Calculated properties

LC-ωPBE-D3(BJ)/SMD//B3LYP-D4 run on HBr-mediated Ta–O bond scission in the Ta2O5 model cluster TaO(OH)2-OTaO(OH)2 in water, 1 M pre-complexed etchant, +3 explicit H2O, new metal-ligand bond forms first (remark: this method missed its lab check; includes the metal's uptake of water; the metal may hold too few waters; forms with a further bridge, which can be much lower, were left out) finished: Gibbs energy of the reactant complex relative to the separated reactants (25 °C) = -88.6 kJ/mol, Gibbs energy of the first transition state relative to the separated reactants (Ta-Br forms, 25 °C) = -43.8 kJ/mol, Gibbs energy of the intermediate relative to the separated reactants (with the bond whole and a new group other than water on the metal, 25 °C) = -77.4 kJ/mol, Gibbs energy of the second transition state relative to the separated reactants (Ta-O breaks, 25 °C) = -40.8 kJ/mol, Gibbs energy of the product complex relative to the separated reactants (25 °C) = -54.7 kJ/mol
PBE0-D3(BJ)/SMD//B3LYP-D4 run on HF-mediated Ge–Sn bond scission in the GeSn model cluster GeH3-SnH3 in water, 3 additional explicit water molecules, 1 M etchant, direct pathway without adduct formation (remark: this method missed its lab check) finished: Gibbs energy of the reactant complex relative to the separated reactants (25 °C) = 27.5 kJ/mol, Gibbs energy of the first transition state relative to the separated reactants (Ge-F forms, Ge-Sn breaks and 2 H transfers, 25 °C) = 138.9 kJ/mol, Gibbs energy of the intermediate relative to the separated reactants (with the bond broken and a new group on the center, 25 °C) = 127.4 kJ/mol, Gibbs energy of the second transition state relative to the separated reactants (2 H transfers, 25 °C) = 141.7 kJ/mol, Gibbs energy of the product complex relative to the separated reactants (25 °C) = 57.6 kJ/mol
r²SCAN-D4/SMD//B3LYP-D4 run on the aqueous cleavage of the Si-N bond of Si(NHSiH3)(OSiH3)(OH)-NHSiH3 (a cluster model of silicon oxynitride) by acid hydrolysis with H3O⁺, 3 further explicit waters, etchant at 1 mol/L, associative path (remark: this method missed its lab check) finished: Gibbs energy of the reactant complex relative to the separated reactants (25 °C) = 24.7 kJ/mol, Gibbs energy of the first transition state relative to the separated reactants (Si-O forms, 25 °C) = 50.6 kJ/mol, Gibbs energy of the first intermediate relative to the separated reactants (adduct, 25 °C) = 32.0 kJ/mol, Gibbs energy of the second intermediate relative to the separated reactants (adduct, 25 °C) = 42.4 kJ/mol, Gibbs energy of the third intermediate relative to the separated reactants (adduct, 25 °C) = 0.8 kJ/mol, Gibbs energy of the fourth transition state relative to the separated reactants (Si-N breaks, 25 °C) = 21.2 kJ/mol
ωB97M-V/C-PCM//B3LYP-D4 run on reaction of GeH2(SiH3)–OH (model compound for SiGe) with HF and the H3O⁺ ion that cleaves the Ge–O linkage in water, associative route in 1 M pre-associated etchant with 3 extra explicit solvent waters (remark: this method missed its lab check) finished: Gibbs energy of the reactant complex relative to the separated reactants (25 °C) = 18.3 kJ/mol, Gibbs energy of the intermediate relative to the separated reactants (adduct, 25 °C) = 5.6 kJ/mol, Gibbs energy of the product complex relative to the separated reactants (25 °C) = 3.9 kJ/mol